Relaxed structures from a DFT study of an O vacancy near the interface of amorphous SiO2 on β-Ga2O3(010)

They can include metastable forms and reference structures, such as a clean host or a free molecule. Learned potentials proposed many of the starting structures, and made any amorphous part.

A periodic cell (Ga64O175Si40, charge +2), relaxed in HSE06:
279
Lattice="12.2476 0 0 -2.7362 11.2917 0 0 0 24.9266" pbc="T T T"
O 1.221 3.163 0.144
O 8.668 5.112 0.288
O 9.888 2.719 0.431
Ga 9.828 6.659 0.37
Ga 6.702 5.179 0.513
O 7.684 10.528 0.475
Ga 4.086 0.829 0.701
O 5.302 4.139 0.715
Ga 0.198 4.55 0.673
O 8.441 8.062 0.72
O 6.135 1.289 0.798
O 4.587 7.034 0.766
O 3.973 9.587 0.777
O 1.119 6.103 0.892
O 0.455 8.746 0.934
Ga 5.564 10.349 0.948
O 2.175 0.648 1.013
Ga -2.23 11.263 1.004
Ga 2.875 6.411 1.214
O -1.524 6.769 1.995
Ga 4.466 3.803 2.224
O -0.736 4.095 2.227
Ga 0.387 7.439 2.191
Ga 2.916 9.528 2.22
O -2.258 9.807 2.173
O -0.021 1.196 2.33
O 3.778 2.1 2.344
O 6.901 5.914 2.27
O 6.349 8.935 2.311
O 1.773 10.923 2.341
O 8.365 0.186 2.445
Ga 7.089 1.527 2.387
O 7.83 3.211 2.365
Ga 9.732 3.378 2.417
Ga 5.641 7.228 2.401
Ga 1.884 1.74 2.485
O 3.187 5.126 2.475
O 2.414 7.712 2.496
Ga 8.284 9.041 2.465
Ga 7.232 4.567 3.738
O 9.225 4.803 3.729
Ga 9.882 6.537 3.671
Ga -1.108 9.91 3.687
Ga 11.223 0.864 3.806
O 5.418 3.965 3.818
Ga 0.273 4.264 3.788
O 0.874 6.015 3.843
O 8.613 7.858 3.836
O -0.007 8.458 3.762
O 3.982 9.626 3.813
O 2.268 0.365 3.885
Ga 4.302 0.647 3.88
O 6.121 1.274 3.91
O 10.003 2.23 3.85
O 1.535 2.942 3.866
O 4.716 6.93 3.927
Ga 5.802 10.219 3.907
O 7.817 10.41 3.856
Ga 2.866 6.297 3.994
Ga 4.389 3.703 5.323
O -0.711 4.005 5.318
O 6.997 5.664 5.346
O -1.464 6.674 5.284
Ga 0.359 7.31 5.327
Ga 3.003 9.35 5.337
O -2.064 9.669 5.285
O 8.348 0.041 5.434
O -0.059 1.056 5.367
Ga 7.128 1.412 5.435
Ga 1.778 1.659 5.36
O 3.762 1.937 5.352
O 7.753 3.156 5.352
Ga 9.707 3.396 5.378
O 3.165 5.077 5.433
Ga 5.776 7.025 5.437
O 2.349 7.595 5.403
O 6.365 8.805 5.367
Ga 8.356 9.051 5.381
O 1.75 10.69 5.376
O 9.959 2.157 6.842
Ga 0.323 4.176 6.826
O 9.199 4.689 6.834
Ga 9.803 6.451 6.835
Ga -1.074 9.807 6.837
O 2.282 0.283 6.88
Ga 4.266 0.538 6.905
Ga 11.197 0.817 6.894
O 6.087 1.129 6.925
O 1.546 2.813 6.853
O 5.374 3.847 6.877
Ga 7.217 4.432 6.85
O 0.909 5.935 6.902
O 8.594 7.837 6.852
O 0.096 8.405 6.889
O 3.986 9.508 6.894
Ga 5.832 10.094 6.892
O 7.85 10.35 6.892
Ga 2.917 6.231 6.959
O 4.787 6.823 6.97
Ga 1.777 1.572 8.311
O 7.688 3.022 8.345
Ga 9.717 3.275 8.342
O -0.686 3.912 8.331
O -0.04 0.951 8.432
O 3.765 1.863 8.402
Ga 4.39 3.643 8.419
O -1.502 6.572 8.43
Ga 0.356 7.187 8.417
O 2.372 7.533 8.407
O 6.365 8.774 8.412
Ga 8.359 9.03 8.356
Ga 2.986 9.289 8.429
O -2.051 9.59 8.395
O 5.595 11.282 8.41
Ga 7.045 1.293 8.482
O 3.206 5.042 8.465
O 6.965 5.553 8.453
Ga 5.815 6.982 8.509
O 1.739 10.639 8.463
O 9.218 4.526 9.715
O 1.541 2.752 9.765
Ga 0.334 4.125 9.821
O 8.528 7.749 9.808
Ga 4.221 0.565 9.947
O 10.069 2.093 9.889
Ga 7.22 4.281 9.892
O 0.96 5.848 9.927
Ga 2.934 6.26 9.95
Ga 9.675 6.308 9.917
Ga -1.045 9.675 9.94
Ga 5.824 10.095 9.854
O 7.822 10.329 9.938
O 2.298 0.161 9.984
Ga 11.261 0.744 10.007
O 6.065 1.059 10.043
O 5.375 3.756 10.001
O 4.791 6.954 10.018
O -0.031 8.184 9.991
O 3.964 9.582 9.959
Ga 1.855 1.766 11.323
O 7.797 3.118 11.267
Ga 9.718 3.318 11.293
O 2.433 7.532 11.318
Ga 8.168 8.751 11.326
O 3.731 1.807 11.364
O -0.602 3.821 11.392
O -2.313 9.581 11.39
O 8.241 0.077 11.492
Ga 4.2 3.526 11.469
O 3.654 5.204 11.466
O 6.974 5.731 11.544
O 6.3 9.056 11.539
Ga 3.062 9.212 11.546
O 0.154 0.833 11.606
Ga 7.057 1.49 11.566
Ga 0.643 7.088 11.611
O 9.658 5.861 11.733
Ga 5.195 6.323 11.691
O 1.587 10.316 11.801
O 1.774 3.236 12.434
Si 8.278 6.161 12.538
Si -2.198 10.771 12.491
O -0.109 8.407 12.633
Si 5.578 10.126 12.578
Si 0.42 4.091 12.713
O 0.62 5.663 12.781
O 8.173 7.723 12.839
O 9.801 2.418 12.881
O 4.145 9.568 12.952
Si 0.529 9.819 12.957
O -0.669 10.98 12.965
O 6.056 1.567 13.078
O 5.195 4.043 13.484
O 4.769 6.627 13.476
O 9.034 10.441 13.666
O 6.436 10.583 13.843
O 8.244 5.254 13.878
O -0.248 3.386 14.014
Si 10.608 2.6 14.241
Si 5.882 2.665 14.187
Si 4.868 5.38 14.423
O 1.149 9.68 14.452
Si 7.804 10.89 14.625
O 10.789 1.146 14.965
O 7.22 3.086 14.951
Si 8.371 4.224 15.106
O 4.701 2.374 15.273
O 9.781 3.52 15.278
O 3.455 4.806 15.402
O 1.552 7.133 15.537
O 5.888 5.572 15.625
Si 1.366 8.786 15.761
O 7.743 10 15.97
Si 3.902 3.268 16.326
Si 2.515 6.061 16.27
O 2.746 9.298 16.418
O 8.181 4.985 16.53
O 5.273 9.01 16.479
O 7.396 7.489 16.698
Si 6.939 5.96 16.812
O 3.766 6.893 16.831
Si 6.84 8.993 16.837
O 2.662 2.431 16.882
O 0.224 9.088 16.873
Si 3.919 8.497 17.152
O 1.785 5.071 17.312
O 4.861 3.721 17.51
O 10.704 2.422 17.758
O 2.702 0.113 18.157
Si 2.416 1.675 18.315
O 6.337 5.656 18.286
Si 0.072 9.795 18.328
O 6.824 9.427 18.38
Si 11.61 1.476 18.723
O 0.865 1.923 18.725
O 8.232 2.038 18.662
O 8.699 11.199 18.696
Si 1.215 5.454 18.81
O 3.735 8.609 18.759
Si 9.601 2.86 18.86
Si 5.495 4.402 18.851
O -0.378 5.288 18.871
O 1.61 7.004 18.879
O -1.28 9.212 18.981
O 1.326 9.507 19.317
O 9.544 4.345 19.417
O 3.274 2.408 19.454
Si 7.717 10.142 19.47
Si 2.35 8.272 19.554
O 6.373 3.368 19.723
O 4.306 4.822 19.841
O 9.997 6.889 19.807
Si 10.659 5.442 19.926
Si 7.2 2.021 19.968
O 1.798 4.523 19.988
O 10.611 1.986 20.063
Si 10.118 8.465 20.12
O 8.624 9.06 20.2
O 6.257 0.775 20.333
Si 3.182 3.763 20.37
O 6.782 10.976 20.491
O 8.329 2.047 21.145
O 2.592 7.826 21.067
Si 9.643 1.114 21.232
O -1.057 5.175 21.43
O -1.476 8.725 21.556
Si 5.622 0.33 21.803
O 4.099 0.823 21.83
O 3.379 3.356 21.9
O 3.175 10.064 22.043
Si 2.82 8.554 22.495
O 10.246 0.999 22.648
Si 3.409 1.953 22.8
O -0.158 3.133 22.829
Si 11.092 4.399 22.845
O 6.42 1.134 22.941
O 1.841 1.528 22.925
O 9.548 3.892 22.94
Si -1.933 8.745 23.098
O 4.077 7.768 23.191
O 8.779 9.348 23.292
O 1.492 8.402 23.392
O 10.229 7.265 23.67
Si 0.74 2.222 23.845
O -0.886 9.677 23.886
O 6.35 6.309 24.007
O 4.041 2.127 24.231
Si 5.274 7.465 24.211
O 7.5 3.046 24.267
O -0.965 5.102 24.301
O 6.221 8.84 24.304
Si 6.995 1.497 24.367
Si 8.957 3.704 24.419
Si 0.665 9.4 24.43
O 1.515 10.73 24.442
O -0.174 0.995 24.494
Ga 10.188 0.98 24.459
O 8.336 0.555 24.629
Si 7.822 9.104 24.551

A periodic cell (Ga64O175Si40, charge +2), relaxed in HSE06:
279
Lattice="12.2476 0 0 -2.7362 11.2917 0 0 0 24.9266" pbc="T T T"
O 1.194 3.142 0.134
O 8.673 5.133 0.3
O 9.902 2.752 0.43
Ga 9.812 6.684 0.374
Ga 6.699 5.184 0.514
O 7.714 10.542 0.488
Ga 0.184 4.548 0.648
Ga 4.064 0.85 0.697
O 5.277 4.172 0.71
O 8.433 8.075 0.722
O 6.103 1.318 0.818
O 4.577 7.045 0.77
O 3.937 9.591 0.788
O 1.112 6.098 0.887
O 0.473 8.754 0.927
O 2.143 0.651 0.989
Ga 5.531 10.333 0.996
Ga -2.266 11.259 0.976
Ga 2.868 6.41 1.216
O -1.528 6.784 1.992
Ga 4.454 3.804 2.22
O -0.743 4.11 2.217
Ga 0.38 7.443 2.183
Ga 2.884 9.526 2.233
O -2.265 9.814 2.17
O -0.054 1.198 2.3
O 3.752 2.106 2.324
O 6.897 5.916 2.273
O 6.337 8.937 2.313
O 1.749 10.929 2.347
Ga 7.078 1.525 2.405
O 7.823 3.208 2.372
Ga 9.726 3.392 2.417
Ga 5.633 7.224 2.404
O 8.344 0.177 2.488
Ga 1.858 1.737 2.468
O 3.178 5.128 2.48
O 2.401 7.706 2.502
Ga 8.276 9.053 2.469
Ga 7.226 4.568 3.739
O 9.219 4.811 3.726
Ga 9.877 6.545 3.67
Ga -1.115 9.912 3.681
Ga 11.212 0.866 3.796
O 10.002 2.24 3.848
O 5.411 3.962 3.813
Ga 0.262 4.269 3.781
O 0.867 6.016 3.849
O 8.604 7.863 3.836
O -0.011 8.462 3.756
O 3.964 9.623 3.822
O 2.252 0.37 3.876
Ga 4.286 0.646 3.887
O 6.103 1.277 3.924
O 1.514 2.937 3.852
O 4.71 6.93 3.932
Ga 5.787 10.212 3.934
O 7.809 10.411 3.861
Ga 2.859 6.298 3.999
O 3.75 1.94 5.346
Ga 4.387 3.703 5.323
O -0.716 4.01 5.317
O 6.991 5.663 5.347
O -1.468 6.68 5.282
Ga 0.355 7.313 5.324
Ga 2.992 9.35 5.348
O -2.065 9.669 5.284
O -0.067 1.055 5.357
Ga 7.119 1.413 5.443
Ga 1.768 1.664 5.352
O 7.75 3.155 5.354
Ga 9.705 3.396 5.381
O 3.164 5.077 5.439
Ga 5.77 7.024 5.441
O 2.344 7.593 5.409
O 6.358 8.806 5.37
Ga 8.354 9.055 5.383
O 1.737 10.69 5.384
O 8.341 0.043 5.452
O 9.961 2.16 6.847
O 1.539 2.813 6.849
Ga 0.318 4.178 6.826
O 9.197 4.691 6.835
Ga 9.801 6.453 6.834
Ga -1.074 9.807 6.835
O 2.278 0.285 6.88
Ga 4.26 0.536 6.914
Ga 11.197 0.818 6.89
O 6.08 1.129 6.934
O 5.373 3.845 6.877
Ga 7.217 4.432 6.853
O 0.91 5.934 6.909
O 8.59 7.838 6.852
O 0.097 8.406 6.887
O 3.982 9.509 6.9
Ga 5.829 10.094 6.904
O 7.849 10.35 6.893
Ga 2.916 6.228 6.967
O 4.787 6.823 6.977
Ga 1.777 1.574 8.308
O 7.692 3.022 8.348
Ga 9.719 3.275 8.35
O -0.685 3.914 8.335
O -0.039 0.952 8.428
O 3.765 1.862 8.404
Ga 4.395 3.64 8.423
O -1.5 6.574 8.426
Ga 0.36 7.187 8.417
O 2.376 7.53 8.415
O 6.366 8.775 8.415
Ga 8.361 9.032 8.357
Ga 2.986 9.287 8.438
O -2.049 9.59 8.394
O 5.597 11.285 8.417
Ga 7.044 1.294 8.487
O 3.214 5.042 8.476
O 6.967 5.553 8.456
Ga 5.817 6.982 8.516
O 1.738 10.635 8.471
O 9.223 4.529 9.721
O 1.543 2.751 9.762
Ga 0.337 4.126 9.825
O 8.53 7.751 9.808
O 10.075 2.095 9.899
Ga 7.228 4.282 9.897
O 0.966 5.847 9.935
Ga 9.681 6.312 9.915
Ga -1.041 9.674 9.939
Ga 5.829 10.097 9.861
O 7.826 10.33 9.938
O 2.3 0.161 9.988
Ga 4.225 0.555 9.96
Ga 11.267 0.745 10.007
O 6.068 1.057 10.048
O 5.382 3.755 10.005
Ga 2.945 6.259 9.963
O 4.803 6.952 10.032
O -0.028 8.183 9.989
O 3.97 9.579 9.963
Ga 1.861 1.768 11.321
O 7.808 3.117 11.268
Ga 9.727 3.319 11.305
O 2.438 7.532 11.326
Ga 8.176 8.754 11.329
O 3.737 1.808 11.368
O -0.595 3.82 11.398
O -2.308 9.586 11.389
O 8.253 0.078 11.493
Ga 4.206 3.527 11.473
O 3.673 5.208 11.485
O 6.308 9.057 11.546
O 0.16 0.838 11.607
Ga 7.069 1.489 11.565
O 6.998 5.732 11.56
Ga 0.646 7.087 11.612
Ga 3.072 9.211 11.552
O 9.682 5.88 11.731
Ga 5.219 6.323 11.706
O 1.596 10.32 11.791
O 1.787 3.246 12.424
Si 8.307 6.171 12.547
Si -2.189 10.776 12.491
O -0.105 8.413 12.624
Si 5.588 10.13 12.584
Si 0.431 4.093 12.715
O 0.623 5.666 12.787
O 8.189 7.733 12.845
O 9.798 2.454 12.914
Si 0.537 9.822 12.95
O 4.153 9.574 12.956
O -0.659 10.984 12.961
O 6.085 1.575 13.084
O 5.243 4.058 13.496
O 4.806 6.635 13.494
O 9.044 10.45 13.667
O 6.447 10.594 13.846
O 8.306 5.273 13.894
O -0.223 3.379 14.018
Si 5.941 2.682 14.188
Si 10.628 2.608 14.264
Si 4.913 5.389 14.44
O 1.169 9.674 14.438
Si 7.816 10.893 14.632
O 7.284 3.102 14.939
O 10.796 1.149 14.978
Si 8.425 4.243 15.125
O 4.778 2.386 15.288
O 9.832 3.532 15.328
O 3.503 4.807 15.414
O 1.576 7.13 15.536
O 5.923 5.577 15.654
Si 1.383 8.786 15.752
O 7.761 9.984 15.96
Si 3.964 3.271 16.331
Si 2.543 6.059 16.268
O 2.762 9.299 16.408
O 8.221 5.007 16.545
O 5.287 9.01 16.471
O 2.715 2.431 16.836
Si 6.968 5.961 16.849
O 3.79 6.895 16.83
O 7.405 7.496 16.765
Si 6.849 9.006 16.85
O 0.238 9.097 16.858
Si 3.933 8.499 17.145
O 1.818 5.074 17.315
O 4.907 3.695 17.545
O 10.482 2.187 18.142
O 2.694 0.125 18.15
Si 2.387 1.691 18.255
O 7.829 2.302 18.296
O 6.376 5.627 18.326
Si 0.08 9.808 18.312
O 6.809 9.496 18.376
O 0.826 1.976 18.52
O 8.817 11.128 18.717
O -0.387 5.247 18.802
Si 1.201 5.453 18.795
O 3.739 8.601 18.751
Si 9.25 2.876 18.861
Si 5.477 4.417 18.893
O 1.585 7.008 18.892
Si 11.665 1.414 18.955
O -1.248 9.196 18.981
O 9.495 4.369 19.341
O 1.348 9.529 19.291
O 3.213 2.42 19.434
Si 2.348 8.278 19.542
Si 7.79 10.109 19.458
Si 7.129 2.055 19.779
O 4.237 4.857 19.805
O 10.054 6.863 19.783
O 6.269 3.397 19.903
Si 10.659 5.395 19.866
O 1.75 4.535 19.999
Si 10.145 8.431 20.102
O 8.622 8.945 20.148
O 6.425 0.777 20.387
O 8.756 2.13 20.417
Si 3.136 3.775 20.351
O 11.275 1.702 20.516
O 6.912 10.939 20.541
O 2.603 7.866 21.062
Si 9.922 1.097 21.188
O -1.062 5.109 21.37
O -1.486 8.727 21.551
Si 5.697 0.361 21.841
O 4.187 0.887 21.812
O 3.369 3.378 21.88
O 3.21 10.094 22.074
Si 2.833 8.577 22.495
O 9.808 1.151 22.723
Si 3.427 1.982 22.783
O -0.198 3.105 22.83
Si 11.076 4.389 22.812
O 6.524 1.178 22.945
O 1.862 1.538 22.91
O 9.512 3.938 22.924
Si -1.944 8.749 23.09
O 4.082 7.781 23.192
O 8.766 9.361 23.287
O 1.498 8.43 23.381
O 10.212 7.272 23.669
Si 0.733 2.211 23.819
O -0.895 9.676 23.884
O 6.358 6.335 24.019
O 4.055 2.147 24.217
Si 5.272 7.482 24.222
O 7.503 3.074 24.313
O -0.956 5.106 24.259
O 6.21 8.868 24.329
O -0.204 0.968 24.416
Si 7.007 1.522 24.417
Si 8.965 3.732 24.418
Si 0.662 9.416 24.423
O 1.496 10.758 24.429
Ga 10.156 0.999 24.493
Si 7.817 9.123 24.556
O 8.318 0.575 24.764

A periodic cell (Ga64O175Si40, charge +1, net moment 1 μB), relaxed in HSE06:
279
Lattice="12.2476 0 0 -2.7362 11.2917 0 0 0 24.9266" pbc="T T T"
O 1.193 3.091 0.123
O 8.751 5.14 0.329
O 9.947 2.752 0.402
Ga 6.728 5.106 0.548
Ga 9.76 6.752 0.503
O 7.601 10.52 0.473
Ga 0.218 4.548 0.581
Ga 4.102 0.873 0.71
O 6.121 1.361 0.839
O 5.272 4.155 0.79
O 4.604 7.039 0.784
O 8.398 8.092 0.775
O 4.001 9.627 0.801
O 1.132 6.095 0.9
O 2.189 0.667 1.012
O 0.46 8.765 0.952
Ga 5.582 10.394 1.012
Ga -2.199 11.251 1.011
Ga 2.887 6.418 1.229
O -1.517 6.819 2.062
O -0.725 4.145 2.172
Ga 0.411 7.456 2.219
Ga 2.925 9.558 2.233
O -2.259 9.818 2.188
O -0.022 1.207 2.304
Ga 4.458 3.828 2.312
O 6.927 5.915 2.281
Ga 7.102 1.561 2.422
O 3.772 2.122 2.368
O 7.844 3.247 2.369
Ga 9.749 3.435 2.403
Ga 5.662 7.229 2.407
O 6.341 8.954 2.35
O 1.786 10.958 2.355
O 8.365 0.215 2.515
Ga 1.879 1.768 2.477
O 3.181 5.153 2.517
O 2.428 7.738 2.491
Ga 8.265 9.089 2.505
Ga 0.276 4.317 3.747
O 9.24 4.841 3.74
Ga 9.881 6.581 3.718
Ga -1.095 9.944 3.708
Ga 11.227 0.907 3.792
O 10.022 2.283 3.833
O 1.522 2.979 3.843
Ga 7.238 4.589 3.773
O 0.875 6.067 3.838
O 0.023 8.511 3.78
O 3.965 9.658 3.839
O 2.27 0.406 3.887
Ga 4.303 0.689 3.893
O 6.12 1.32 3.932
O 5.418 3.997 3.893
O 4.73 6.954 3.934
O 8.606 7.899 3.864
O 7.818 10.454 3.873
Ga 2.878 6.336 4.023
Ga 5.783 10.235 3.958
O -0.046 1.098 5.344
O 7.759 3.203 5.349
O -0.694 4.06 5.29
O -1.45 6.736 5.303
O -2.052 9.721 5.302
Ga 1.786 1.716 5.355
O 3.764 1.992 5.377
Ga 9.723 3.449 5.367
Ga 4.405 3.754 5.431
O 7.009 5.712 5.352
Ga 0.374 7.366 5.354
O 2.352 7.638 5.406
O 6.348 8.849 5.378
Ga 8.356 9.112 5.397
Ga 2.98 9.398 5.361
O 1.743 10.752 5.398
O 8.333 0.078 5.468
Ga 7.13 1.461 5.454
O 3.167 5.12 5.468
Ga 5.775 7.063 5.455
O 9.979 2.203 6.818
O 1.545 2.882 6.835
Ga 0.324 4.247 6.81
O 9.229 4.731 6.818
Ga 9.786 6.505 6.831
O 8.585 7.891 6.839
O 2.297 0.36 6.896
Ga 4.27 0.609 6.934
Ga 11.205 0.857 6.865
O 6.083 1.204 6.941
Ga 7.229 4.495 6.869
O 0.913 5.997 6.899
O 0.126 8.48 6.907
O 3.954 9.554 6.919
Ga -1.054 9.874 6.854
Ga 5.804 10.124 6.925
O 7.836 10.398 6.884
O 5.382 3.914 6.986
Ga 2.925 6.259 7.007
O 4.787 6.853 6.985
Ga 1.786 1.685 8.297
O 7.748 3.074 8.331
Ga 9.751 3.322 8.329
O -0.669 3.951 8.316
Ga 8.338 9.075 8.348
O 8.297 0.029 8.433
O -0.009 0.98 8.382
O 7.103 5.668 8.395
O -1.483 6.63 8.387
Ga 0.366 7.232 8.437
O 2.355 7.574 8.435
O 6.326 8.809 8.404
O -2.053 9.627 8.386
Ga 7.048 1.365 8.496
O 3.76 1.979 8.48
O 3.166 5.07 8.504
Ga 5.829 6.993 8.529
Ga 2.949 9.341 8.458
O 1.732 10.723 8.49
Ga 4.46 3.763 8.625
O 10.105 2.079 9.831
O 1.435 2.749 9.821
O 9.332 4.551 9.761
O 8.517 7.789 9.755
Ga 11.278 0.724 9.934
Ga 0.276 4.163 9.856
Ga 7.379 4.346 9.882
O 0.902 5.876 9.949
Ga 9.718 6.378 9.875
Ga -1.073 9.69 9.941
Ga 5.793 10.123 9.868
O 7.816 10.346 9.868
O 2.276 0.173 9.981
Ga 4.198 0.672 9.984
O 6.017 1.188 10.022
Ga 2.913 6.267 10.013
O 4.811 6.859 10.038
O -0.054 8.213 10.023
O 3.94 9.583 9.983
O 5.536 4.102 10.091
O 7.87 3.066 11.228
Ga 1.767 1.621 11.268
Ga 9.734 3.153 11.309
O 2.381 7.53 11.343
Ga 8.134 8.735 11.297
O 3.604 1.863 11.424
O -0.65 3.794 11.442
O 3.53 5.063 11.42
Ga 5.351 5.724 11.409
O 7.283 5.698 11.396
O 9.906 9.57 11.384
O 8.148 0.102 11.505
O 6.317 9.148 11.507
O 0.061 0.804 11.594
Ga 6.981 1.538 11.575
Ga 3.065 9.185 11.584
O 9.896 6.198 11.676
Ga 0.581 7.127 11.653
O 1.618 10.36 11.818
Ga 3.449 3.492 12.226
Si 8.467 6.241 12.465
Si -2.25 10.752 12.487
O 1.638 3.137 12.56
Si 5.561 10.148 12.581
O -0.045 8.476 12.723
Si 0.292 4.105 12.791
O 0.592 5.651 12.783
O 8.153 7.761 12.832
O 9.813 2.291 12.914
O -0.709 11.05 12.865
O 5.932 1.536 13.025
O 4.162 9.519 12.984
Si 0.537 9.928 12.975
O 5.245 6.157 13.215
O 9.045 10.427 13.705
O 4.573 3.695 13.803
O 8.607 5.289 13.76
O 6.437 10.614 13.833
O -0.392 3.443 14.095
Si 5.764 2.532 14.23
Si 10.525 2.535 14.317
Si 4.597 5.333 14.39
O 7.089 3.345 14.544
O 1.037 9.993 14.514
Si 7.794 10.848 14.654
O 3.046 5.585 14.799
O 10.794 1.098 15.04
Si 8.325 4.282 14.971
O 9.588 3.367 15.342
O 5.201 1.802 15.533
O 1.318 7.512 15.62
O 5.465 5.323 15.742
Si 1.237 9.13 15.855
O 7.712 9.893 15.948
Si 2.396 6.375 16.062
O 7.978 5.047 16.346
O 6.93 7.4 16.513
O 2.633 9.615 16.512
O 5.17 9.347 16.574
Si 6.635 5.843 16.732
O 3.638 7.185 16.731
Si 6.713 8.96 16.804
O 0.112 9.478 16.966
O 3.159 1.643 17.104
Si 4.788 1.798 17.083
O 1.774 5.285 17.118
Si 3.809 8.739 17.163
O 5.199 3.198 17.801
O 10.446 1.917 18.046
O 0.785 1.93 18.307
O 7.818 2.183 18.334
O 6.281 5.493 18.282
O 6.938 9.199 18.371
Si 2.327 1.454 18.473
Si 1.23 5.519 18.64
Si -0.054 9.706 18.558
O 8.885 10.936 18.644
O -0.376 5.357 18.716
Si 11.7 1.236 18.833
Si 9.292 2.696 18.792
O 3.696 8.739 18.786
O 1.625 7.047 18.906
O -0.49 11.211 18.896
Si 5.584 4.224 18.989
O -1.223 8.708 19.022
O 9.613 4.192 19.176
O 1.287 9.498 19.44
Si 7.856 9.94 19.421
O 3.051 2.317 19.608
Si 2.356 8.297 19.593
O 1.776 4.562 19.829
O 4.299 4.668 19.83
Si 10.694 5.246 19.802
Si 7.211 2.011 19.868
O 9.879 6.604 19.995
O 6.504 3.426 20.105
Si 10.108 8.175 20.217
O 8.656 8.85 20.256
O 11.366 1.536 20.413
O 8.868 2.024 20.403
Si 3.071 3.749 20.361
O 6.949 10.825 20.438
O 6.472 0.743 20.453
Si 10.019 0.953 21.122
O 2.659 7.865 21.101
O -0.96 4.833 21.25
O -1.463 8.542 21.624
O 4.23 0.927 21.838
Si 5.725 0.365 21.9
O 3.241 3.406 21.928
O 3.239 10.1 22.167
Si 2.87 8.564 22.538
O 9.901 0.968 22.663
Si 11.141 4.233 22.736
Si 3.428 1.997 22.801
O -0.221 2.889 22.807
O 9.546 3.88 22.904
O 6.546 1.23 22.975
O 1.904 1.437 22.965
O 4.095 7.718 23.218
Si -1.893 8.701 23.16
O 8.819 9.323 23.343
O 1.539 8.421 23.432
Si 0.754 2.111 23.839
O 10.297 7.265 23.83
O -0.845 9.691 23.872
O 6.37 6.237 24.044
O -0.803 5.036 24.094
O 4.075 2.172 24.23
Si 5.304 7.408 24.219
O 6.237 8.781 24.254
Si 7.02 1.59 24.442
O 7.517 3.154 24.354
Si 9.02 3.757 24.412
Si 0.695 9.421 24.45
O -0.184 0.875 24.457
Ga 10.175 0.99 24.451
O 1.534 10.761 24.464
Si 7.8 9.102 24.557
O 8.333 0.655 24.772
